With PET-OMat-S (machine-learned potential), we obtain for ZrSiO4 (space group Cmmm, #65) a lowest optical phonon at the zone centre (negative if imaginary) of 140.1 cm⁻¹.
With vdW-DF-cx, we obtain for AgNiAsCl (space group R3m, #160) (+1.5% biaxial strain in the (0001) plane, other dimensions held) a density of states within about 0.2 eV of the Fermi level of 0.715 states/eV per atom, a mean Fermi velocity of 2.653 10⁵ m/s, an energy relative to the unstrained cell of 3.713 meV/atom and a mean in-plane stress, positive in tension of 1.889 GPa.
Calculations on a 2D sheet of Hf2ZrS4Se2 (+3.2% uniaxial strain along a shortest lattice vector, other dimensions held) with PET-OMat-S (machine-learned potential) yield an energy relative to the unstrained cell of 8.596 meV/atom and a uniaxial stress, positive in tension of 2.121 N/m.
Calculations on KLaTi2O6 (space group Amm2, #38) with PET-OMAD-S (machine-learned potential) (remark: without LO-TO splitting) yield a highest zone-center phonon of 712 cm-1.